First-principles data

r2SCAN+U run on monoclinic MnFe2(PO4)3 in Pm finished: b-axis electron effective mass = 1.4 m0, electron effective mass along the a axis = 10 m0
r2SCAN+rVV10 run on CsNdSnS4 in P21/m finished: b-axis electron effective mass = 0.45 m0, electron effective mass along the a axis = 0.70 m0, out-of-plane (⊥ ab) electron effective mass m* = 24 m0
r2SCAN+rVV10 run on C6H8BrN in Pnma finished: electron m* (∥ c) = 3.6 m0, b-axis electron effective mass = 12 m0
r2SCAN+rVV10 run on Rb6Br2Cl3F in C2/m finished: conduction-band effective mass at 12° from the normal to the (001) plane = 0.43 m0, b-axis electron effective mass = 0.44 m0, electron effective mass at 12° from the a axis = 0.45 m0
r2SCAN+rVV10 run on monoclinic NH4La(C2O4)(SO4)·H2O in P21/c finished: b-axis electron effective mass = 2.9 m0, electron mass in a direction 9° away from the perpendicular to the b–c plane = 8.7 m0, m_e* (9° from [001]) = 14 m0
r2SCAN+rVV10 run on tetragonal Rb2Ca2SbP in P4mm finished: ab-plane effective electron mass = 0.29 m0, electron m* (∥ c) = 0.38 m0
r2SCAN+rVV10 run on orthorhombic Au2O(TeO3)2 in Pba2 finished: b-axis electron effective mass = 0.58 m0, electron effective mass along the a axis = 0.98 m0, electron m* (∥ c) = 1.4 m0
r2SCAN run on tetragonal LaBi2O4F in P4/mmm finished: ab-plane effective electron mass = 0.27 m0, electron m* (∥ c) = 0.48 m0